{"compound": "tetragonal CoIr₃", "space_group": "I4/mmm", "system": "in the CoPt₃ lattice", "method": "HSE", "net spin moment [μB/atom]": 0.72}
{"compound": "rhombohedral In₂Ga₃Al₂P₇", "space_group": "R3m", "system": "uniaxially strained by +1.5% along [11̄00], zero transverse strain", "method": "GGA-PBEsol", "hole effective mass (harmonic mean over directions) [m_0]": 0.267, "E_strain [meV/atom]": 2.038, "tension-positive uniaxial stress [GPa]": 2.085}
{"compound": "EuAg4Sn", "space_group": "F-43m", "method": "PBEsol+SOC", "average DOS within approximately ±0.2 eV of the Fermi level [states/eV per atom]": 0.909, "maximum site-projected spin moment [μ_B]": 6.509, "maximum on-site orbital magnetic moment (absolute value) [μ_B]": 0.337}
{"compound": "tetragonal Mn₂Hf₂CSi₂", "space_group": "I4/mmm", "system": "opposite spins on successive (001) layers", "method": "GGA-PBEsol", "average DOS within approximately ±0.4 eV of the Fermi level [states/eV per atom]": 0.665, "maximum site-projected spin moment [μ_B]": 0.760, "total energy relative to the ferromagnetically initialized calculation [meV per Mn atom]": -1.77}